DFT results

[transition-state theory on r2SCAN+rVV10] OH-terminated amorphous Al₂O₃ (7.2 OH nm⁻²), reaction O-H* + SiH2Cl2 → O-SiH2Cl* + HCl, supercell area 1.11 nm², p_gas = 10 Pa (remark: this method missed its lab check on sticking probabilities; includes a surface proton's move; one patch of a glass that a learned potential made; other bonds change too; the saddle covers only part of the step; the slab has a lower form): Arrhenius activation energy of the reaction from the adsorbed state (250 °C) = 0.18 eV, log10 of the prefactor of the reaction from the adsorbed state in s⁻¹ (250 °C) = 12.7, log10 of the rate constant of the reaction from the adsorbed state in s⁻¹ (250 °C) = 11.0
[transition-state theory on r2SCAN+rVV10] bare Mo(110), reaction [C4H10N]* + MoCl5 → Cl* + [C4H10N]MoCl4* at a full inhibitor layer of butylamine (bound by BuNH2 → C4H10N* + ½ H2; 5.9 per nm²), less one molecule per cell,, 1.54 nm² cell, gas at 10 Pa (remark: not checked against measurements; from a constrained structure, not a true saddle; the adsorbed precursor is ionized, so this holds only at about one per cell; the top may be a constrained point on the way into the layer; with estimated vibrations): Arrhenius activation energy of the reaction from the adsorbed state (400 °C) = 0.43 eV, log10 of the prefactor of the reaction from the adsorbed state in s⁻¹ (400 °C) = 12.2, log10 of the rate constant of the reaction from the adsorbed state in s⁻¹ (400 °C) = 9.0
[transition-state theory on optB88-vdW//r2SCAN+rVV10] bare TiN(100), reaction [C2H3O2]* + Mo(MeCp)(CO)2(NO) → [C2H3O2]Mo(MeCp)(CO)(NO)* + CO (Mo(MeCp)(CO)2(NO) = dicarbonyl(methylcyclopentadienyl)(nitrosyl)molybdenum) at a full inhibitor layer of acetic acid (bound by AcOH → C2H3O2* + ½ H2; 5.6 per nm²), 1.78 nm² cell, gas at 10 Pa (remark: not checked against measurements; a higher saddle may lie on the way; an unconfirmed saddle; other bonds change too; with estimated vibrations): Arrhenius activation energy of the reaction from the adsorbed state (250 °C) = 2.15 eV, log10 of the rate constant of the reaction from the adsorbed state in s⁻¹ (250 °C) = -10.3, log10 of the reverse rate constant in s⁻¹ (250 °C) = 9.7, log10 of the reaction probability per collision (250 °C) = -23.4
[transition-state theory on r2SCAN+rVV10] a-Si₃N₄ with 4.3 NH₂/nm² and 4.3 NH/nm², reaction N-H* + Ru(EtCp)2 → N-Ru(EtCp)* + EtCpH (Ru(EtCp)2 = bis(ethylcyclopentadienyl)ruthenium) at a full inhibitor layer of trichloro(propyl)silane (bound by Si(nPr)Cl3 + H* → SiC3H7Cl2* + HCl; 2.6 per nm²), less one molecule per cell,, supercell area 1.16 nm², p_gas = 10 Pa (remark: not checked against measurements; its edge-sharing tetrahedra may be unusually reactive; one patch of a glass that a learned potential made; the slab has a lower form; with estimated vibrations): Arrhenius activation energy of the reaction from the adsorbed state (250 °C) = 3.57 eV, log10 of the prefactor of the reaction from the adsorbed state in s⁻¹ (250 °C) = 12.9, log10 of the rate constant of the reaction from the adsorbed state in s⁻¹ (250 °C) = -21.4, log10 of the reverse rate constant in s⁻¹ (250 °C) = 6.5, log10 of the reaction probability per collision (250 °C) = -33.5
[transition-state theory on optB88-vdW//r2SCAN+rVV10] amorphous WO₃ slab with a surface OH density of 4.1 per nm², modeling the native oxide on tungsten, reaction O-H* + MoCl5 → O-MoCl4* + HCl at a full inhibitor layer of (dimethylamino)trimethylsilane (bound by SiMe3(NMe2) + H* → SiC3H9* + C2H7N; 2.7 per nm²), less one molecule per cell,, supercell area 1.46 nm², p_gas = 10 Pa (remark: not checked against measurements; from a constrained structure, not a true saddle; may be too low, as electrons probably enter the slab's coarsely sampled conduction band; one patch of a glass that a learned potential made; with estimated vibrations): Arrhenius activation energy of the reaction from the adsorbed state (400 °C) = 1.51 eV, log10 of the rate constant of the reaction from the adsorbed state in s⁻¹ (400 °C) = 1.9, log10 of the reaction probability per collision (400 °C) = -8.7
[transition-state theory on rev-vdW-DF2//r2SCAN+rVV10] Cu2O(100) with 5.6 bridging OH per nm² (a model of copper's native oxide), reaction CoCp(CO)2 → C7H4CoO2* + H* (by C-H scission; CoCp(CO)2 = dicarbonyl(cyclopentadienyl)cobalt), 1.43 nm² cell, gas at 10 Pa (remark: this method missed its lab check on sticking probabilities; with estimated vibrations): Arrhenius activation energy of the reaction from the adsorbed state (250 °C) = 1.22 eV, log10 of the rate constant of the reaction from the adsorbed state in s⁻¹ (250 °C) = 0.7, log10 of the reverse rate constant in s⁻¹ (250 °C) = -0.3, log10 of the forward rate per site in s⁻¹, ignoring the reverse reaction (250 °C) = -7.0
[transition-state theory on r2SCAN+rVV10] OH-terminated amorphous SiO₂ (4.1 OH nm⁻²), reaction [C2H3O2]* + Ru(PhEt)(Et-chd) → [C2H3O2]Ru(PhEt)* + Et-chd (Ru(PhEt)(Et-chd) = (1-ethyl-1,4-cyclohexadiene)(ethylbenzene)ruthenium) at a full inhibitor layer of acetic acid (bound by AcOH + OH* → C2H3O2* + H2O; 3.4 per nm²), supercell area 1.45 nm², p_gas = 10 Pa (remark: not checked against measurements; from a constrained structure, not a true saddle; one patch of a glass that a learned potential made; the products lie above the transition state; the slab has a lower form; with estimated vibrations): Arrhenius activation energy of the reaction from the adsorbed state (250 °C) = 2.39 eV, log10 of the prefactor of the reaction from the adsorbed state in s⁻¹ (250 °C) = 13.0, log10 of the rate constant of the reaction from the adsorbed state in s⁻¹ (250 °C) = -10.0, log10 of the reaction probability per collision (250 °C) = -22.7
[transition-state theory on optB88-vdW//r2SCAN+rVV10] bare W(110), reaction HfCp(NMe2)3 → C11H22HfN3* + H* (by C-H scission; HfCp(NMe2)3 = (cyclopentadienyl)tris(dimethylamido)hafnium) at a full inhibitor layer of acetylacetone (enol) (bound by Hacac → C5H7O2* + ½ H2; 2.7 per nm²), 1.48 nm² cell, gas at 10 Pa (remark: not checked against measurements; with estimated vibrations): Arrhenius activation energy of the reaction from the adsorbed state (250 °C) = 2.21 eV, log10 of the rate constant of the reaction from the adsorbed state in s⁻¹ (250 °C) = -13.0, log10 of the reaction probability per collision (250 °C) = -23.9
[transition-state theory on optB88-vdW//r2SCAN+rVV10] clean ruthenium (0001) surface, reaction Hf(NMe2)4 → C8H23HfN4* + H* (by C-H scission; Hf(NMe2)4 = tetrakis(dimethylamido)hafnium) at a full inhibitor layer of CF3COOH (bound by CF3COOH → C2O2F3* + ½ H2; 6.3 per nm²), supercell area 1.57 nm², p_gas = 10 Pa (remark: not checked against measurements; a higher saddle may lie on the way; other bonds change too; the adsorbed precursor is ionized, so this holds only at about one per cell; the inhibitors move aside, over an unknown barrier; with estimated vibrations): Arrhenius activation energy of the reaction from the adsorbed state (250 °C) = 3.33 eV, log10 of the rate constant of the reaction from the adsorbed state in s⁻¹ (250 °C) = -23.5
[transition-state theory on rev-vdW-DF2//r2SCAN+rVV10] OH-terminated amorphous TiO₂ (4.1 OH nm⁻²), reaction [C2H5O]* + Ru(tmm)(CO)3 → [C2H5O]Ru(tmm)(CO)2* + CO (Ru(tmm)(CO)3 = tricarbonyl(trimethylenemethane)ruthenium) at a full inhibitor layer of ethanol (bound by EtOH + OH* → C2H5O* + H2O; 4.1 per nm²), less one molecule per cell,, supercell area 1.46 nm², p_gas = 10 Pa (remark: not checked against measurements; an unconfirmed saddle; one patch of a glass that a learned potential made; with estimated vibrations): Arrhenius activation energy of the reaction from the adsorbed state (250 °C) = 1.62 eV, log10 of the rate constant of the reaction from the adsorbed state in s⁻¹ (250 °C) = -3.1, log10 of the reverse rate constant in s⁻¹ (250 °C) = 6.7, log10 of the reaction probability per collision (250 °C) = -16.7
[transition-state theory on rev-vdW-DF2//r2SCAN+rVV10] OH-terminated amorphous InGaZnO₄ (6.9 OH nm⁻²), reaction O-H* + Ru(tmm)(CO)3 → O-Ru(CO)3(tmm·H)* (Ru(tmm)(CO)3 = tricarbonyl(trimethylenemethane)ruthenium) at a full inhibitor layer of (dimethylamino)trimethylsilane (bound by SiMe3(NMe2) + H* → SiC3H9* + C2H7N; 3.4 per nm²), supercell area 1.16 nm², p_gas = 10 Pa (remark: not checked against measurements; a surface atom is drawn up, over an unknown barrier; from a constrained structure, not a true saddle; one patch of a glass that a learned potential made; the slab has a lower form; with estimated vibrations): Arrhenius activation energy of the reaction from the adsorbed state (250 °C) = 3.31 eV, log10 of the rate constant of the reaction from the adsorbed state in s⁻¹ (250 °C) = -19.0, log10 of the reaction probability per collision (250 °C) = -34.0
[transition-state theory on r2SCAN+rVV10] clean copper (111) surface, reaction RuO4 → RuO3* + O* at a full inhibitor layer of 2,2,6,6-tetramethyl-3,5-heptanedione (enol) (bound by Hthd → C11H19O2* + ½ H2; 1.3 per nm²), less one molecule per cell,, supercell area 1.48 nm², p_gas = 10 Pa (remark: not checked against measurements; the inhibitors move aside, over an unknown barrier; with estimated vibrations): Arrhenius activation energy of the reaction from the adsorbed state (250 °C) = 0.88 eV, log10 of the prefactor of the reaction from the adsorbed state in s⁻¹ (250 °C) = 13.2, log10 of the rate constant of the reaction from the adsorbed state in s⁻¹ (250 °C) = 4.7, log10 of the reverse rate constant in s⁻¹ (250 °C) = 9.5, log10 of the forward rate per site in s⁻¹, ignoring the reverse reaction (250 °C) = 4.1
[transition-state theory on ωB97M-V//r2SCAN+rVV10] H-terminated Si(100)-(2×1), one H per surface dimer atom, reaction Si-H* + HfI4 → Si-I* + HfHI3, supercell area 1.18 nm², p_gas = 10 Pa (remark: r2SCAN+rVV10 missed its lab check on sticking probabilities): Arrhenius activation energy of the reaction from the adsorbed state (250 °C) = 1.02 eV, log10 of the rate constant of the reaction from the adsorbed state in s⁻¹ (250 °C) = 2.3, log10 of the reverse rate constant in s⁻¹ (250 °C) = 7.2, log10 of the reaction probability per collision (250 °C) = -10.3
[transition-state theory on ωB97M-V//r2SCAN+rVV10] amorphous HfO2 with 6.7 OH per nm², reaction OH* + ethanedithiol → C2H5S2* + H2O (ethanedithiol = 1,2-ethanedithiol), 1.19 nm² cell, gas at 10 Pa (remark: r2SCAN+rVV10 missed its lab check on sticking probabilities; a lower path may exist; one patch of a glass that a learned potential made): Arrhenius activation energy of the reaction from the adsorbed state (250 °C) = 0.64 eV, log10 of the rate constant of the reaction from the adsorbed state in s⁻¹ (250 °C) = 6.3, log10 of the reaction probability per collision (250 °C) = -1.1
[transition-state theory on optB88-vdW//r2SCAN+rVV10] monoclinic ZrO₂(1̄11), hydroxylated (4.5 bridging OH per nm²), reaction O-H* + Ru(EtCp)2 → O-Ru(EtCp)* + EtCpH (Ru(EtCp)2 = bis(ethylcyclopentadienyl)ruthenium) at a full inhibitor layer of butanethiol (bound by BuSH + OH* → C4H9S* + H2O; 3.0 per nm²), less one molecule per cell,, supercell area 1.33 nm², p_gas = 10 Pa (remark: not checked against measurements; from a constrained structure, not a true saddle; with estimated vibrations): Arrhenius activation energy of the reaction from the adsorbed state (250 °C) = 2.42 eV, log10 of the rate constant of the reaction from the adsorbed state in s⁻¹ (250 °C) = -10.8, log10 of the reaction probability per collision (250 °C) = -17.2
[transition-state theory on r2SCAN+rVV10] amorphous Ta₂O₅ surface with 4.7 OH groups per nm² on which MoCl₅ has dissociated into adsorbed MoCl₄ and Cl (one O atom moves from the surface to Mo as the product relaxes), reaction MoOCl4* + H2 → MoHOCl3* + HCl, supercell area 1.27 nm², p_gas = 10 Pa (remark: not checked against measurements; one patch of a glass that a learned potential made; the precursor's own reaction is doubtful; the reference surface relaxed to a lower form; the slab has a lower form): Arrhenius activation energy of the reaction from the adsorbed state (250 °C) = 1.10 eV, log10 of the prefactor of the reaction from the adsorbed state in s⁻¹ (250 °C) = 10.1, log10 of the rate constant of the reaction from the adsorbed state in s⁻¹ (250 °C) = -0.5, log10 of the reverse rate constant in s⁻¹ (250 °C) = 10.3, Arrhenius activation energy of desorption of the gaseous product (250 °C) = 0.38 eV, log10 of the prefactor of desorption of the gaseous product in s⁻¹ (250 °C) = 15.2